| Crystal | Space group | Case | Functional | ΔE relative to the C2 ordered structure (73% unlike pairs) [meV atom⁻¹] |
|---|---|---|---|---|
| Cs2Mg2Zn6As3P3 | Fmm2 | ordered, space group Fmm2, 47% unlike pairs | PBEsol | 2.871 |